DFT results

According to DFT (PBEsol), a neutral Ga vacancy (next to 3 Pt) in hexagonal intermetallic Zr2PtPdGa2 [P-6m2, hexagonal] (cell size N_atoms = 36) has an electronic density of states near the Fermi level (within about 0.4 eV) of 0.623 states/eV per atom.

According to DFT (PBEsol), monoclinic intermetallic Ir3Pt [C2/m, monoclinic] has an electronic density of states near the Fermi level (within about 0.4 eV) of 1.077 states/eV per atom.

At the r2SCAN meta-GGA level, a neutral Pt vacancy (site 1 of 4) in tetragonal intermetallic TaPt9Cu2 [P4/mmm, tetragonal] (cell size N_atoms = 24) shows an electronic density of states near the Fermi level (within about 0.4 eV) of 0.824 states/eV per atom.

According to HSE06 hybrid DFT, Cl substituting for Te (site 1 of 3) in Zr5Te6 [P-3m1] (1 in 18) has an electronic density of states near the Fermi level (within about 0.4 eV) of 0.411 states/eV per atom.

According to HSEsol, Ga substituting for Sn in Ta2V3Sn [P63/mmc] (25% Ga) has an electronic density of states near the Fermi level (within about 0.4 eV) of 0.825 states/eV per atom.

At the r2SCAN meta-GGA level, substitutional Pb on the Mo site (site 2 of 3) in cubic intermetallic Nb9Mo7 [Pm-3m, cubic] (on 1 of 14 sublattice sites) shows an electronic density of states near the Fermi level (within about 0.4 eV) of 0.708 states/eV per atom.

According to TM, a neutral N vacancy (site 3 of 4) in monoclinic Zr7TaC4N4 [Pm, monoclinic] (cell size N_atoms = 32) has an electronic density of states near the Fermi level (within about 0.4 eV) of 0.322 states/eV per atom.

At the r2SCAN+rVV10 level, Mg2Pt6B [P4/mmm] shows an electronic density of states near the Fermi level (within about 0.4 eV) of 0.493 states/eV per atom.

According to DFT (PBEsol), substitutional Hf on the Sc site in trigonal intermetallic CaScPt2Ga2 [P-3m1, trigonal] (on 1 of 6 sublattice sites) has an electronic density of states near the Fermi level (within about 0.4 eV) of 0.581 states/eV per atom.

According to r2SCAN meta-GGA, substitutional C on the B site (site 2 of 6) in monoclinic sodium boride Na3B20 [P2/m, monoclinic] (on 1 of 40 sublattice sites) has an electronic density of states near the Fermi level (within about 0.4 eV) of 0.042 states/eV per atom.

At the HSE12s level, Mo substituting for Au in Nb3Au [Pm-3n] (1 in 8) shows an electronic density of states near the Fermi level (within about 0.4 eV) of 0.922 states/eV per atom.

According to mBEEF, rhombohedral niobium manganese germanide Nb2Mn3Ge [R-3m, rhombohedral] has an electronic density of states near the Fermi level (within about 0.4 eV) of 0.846 states/eV per atom, a degree of spin polarisation around EF of -10.72 % and a largest atomic spin magnetic moment of 2.227 μB.

According to DFT (PBEsol), substitutional P on the N site (site 2 of 2) in beta-ditantalum nitride (on 1 of 9 sublattice sites) has an electronic density of states near the Fermi level (within about 0.4 eV) of 0.394 states/eV per atom.

At the TPSS level, trigonal TaSi2 (tantalum disilicide) [P3_212, trigonal] shows an electronic density of states near the Fermi level (within about 0.4 eV) of 0.300 states/eV per atom.

According to r2SCAN meta-GGA, substitutional Zn on the Al site (site 1 of 4) in tetragonal intermetallic Co3Cu4Al7 [P4/mmm, tetragonal] (x_Zn = 14.3%) has an electronic density of states near the Fermi level (within about 0.4 eV) of 0.249 states/eV per atom, a degree of spin polarisation around EF of 11.60 %, a cell spin magnetic moment of 1.093 μB and a largest atomic spin magnetic moment of 0.838 μB.

At the HSE06 hybrid DFT level, substitutional Ga on the Ge site (site 2 of 4) in orthorhombic tin germanide SnGe5 [C222_1, orthorhombic] (on 1 of 20 sublattice sites) shows an electronic density of states near the Fermi level (within about 0.4 eV) of 0.138 states/eV per atom.

According to r2SCAN meta-GGA, hexagonal barium aluminum germanide BaAlGe [P6_3/mmc, hexagonal] has an electronic density of states near the Fermi level (within about 0.4 eV) of 0.456 states/eV per atom.

According to r2SCAN meta-GGA, orthorhombic Sc4AsTe3 [Cmmm, orthorhombic] has an electronic density of states near the Fermi level (within about 0.4 eV) of 0.569 states/eV per atom.

According to r2SCAN meta-GGA, substitutional Al on the Ni site (next to 9 Ni and 3 Pd) in hexagonal intermetallic PdNi5 [P-62m, hexagonal] (on 1 of 30 sublattice sites) has an electronic density of states near the Fermi level (within about 0.4 eV) of 1.291 states/eV per atom, a degree of spin polarisation around EF of -75.74 %, a cell spin magnetic moment of 21.26 μB and a largest atomic spin magnetic moment of 0.788 μB.

At the r2SCAN+D3(BJ) level, hexagonal magnesium rhodium silicide MgRh6Si4 [P-6m2, hexagonal] shows an electronic density of states near the Fermi level (within about 0.4 eV) of 0.357 states/eV per atom.

At the r2SCAN+SOC level, substitutional Li on the Ag site (13-fold site) in monoclinic intermetallic TiAg2Cu3Al4 [Cm, monoclinic] (on 1 of 6 sublattice sites) shows an electronic density of states near the Fermi level (within about 0.4 eV) of 0.466 states/eV per atom.

According to DFT-LDA, MgTaRuCo [F-43m] has an electronic density of states near the Fermi level (within about 0.4 eV) of 0.344 states/eV per atom.

According to MS-B86bl, P substituting for Ge (site 4 of 12) in SnGe3 [Cm] (1 in 36) has an electronic density of states near the Fermi level (within about 0.4 eV) of 0.115 states/eV per atom.

According to r2SCAN+SOC, Mg2Ge [P4/nmm] has an electronic density of states near the Fermi level (within about 0.4 eV) of 0.247 states/eV per atom.

At the r2SCAN+SOC level, TaNb2W2Mo [Amm2] shows an electronic density of states near the Fermi level (within about 0.4 eV) of 0.691 states/eV per atom.

At the rMS-RPBEl level, a neutral La-on-In antisite in La2InSi2 [P4/mbm] (30-atom cell) shows an electronic density of states near the Fermi level (within about 0.4 eV) of 0.496 states/eV per atom.

According to HSE06 hybrid DFT, a neutral La vacancy (next to 8 La and 4 Mg) in MgLa2Y [P4mm] (32-atom cell) has an electronic density of states near the Fermi level (within about 0.4 eV) of 1.002 states/eV per atom.

According to vdW-DF3-opt2, substitutional W on the Nb site (site 1 of 3) in monoclinic tantalum niobium carbide Ta5Nb3C4 [Cm, monoclinic] (x_W = 11.1%) has an electronic density of states near the Fermi level (within about 0.4 eV) of 0.345 states/eV per atom.

At the WC level, substitutional Si on the Sb site in tetragonal magnesium gold antimonide MgAuSb [I-4m2, tetragonal] (-2% biaxial strain in the (001) plane, 1/8 doping) shows an electronic density of states near the Fermi level (within about 0.4 eV) of 0.127 states/eV per atom.

At the DFT (PBEsol) level, a neutral Ge vacancy (11-fold site) in Ti2Fe3Ge2 [R3m] (28-atom cell) shows an electronic density of states near the Fermi level (within about 0.4 eV) of 0.933 states/eV per atom, a degree of spin polarisation around EF of -27.67 %, a cell spin magnetic moment of 5.907 μB and a largest atomic spin magnetic moment of 1.555 μB.

At the OFR2 level, Au4In3Sb [I4/mmm] (remark: doubtful) shows an electronic density of states near the Fermi level (within about 0.4 eV) of 0.347 states/eV per atom.

According to HSE06 hybrid DFT, orthorhombic yttrium carbide Y4C5 [Pbam, orthorhombic] (remark: doubtful: the cell's symmetry or starting geometry may have kept it from a lower structure) has an electronic density of states near the Fermi level (within about 0.4 eV) of 0.281 states/eV per atom.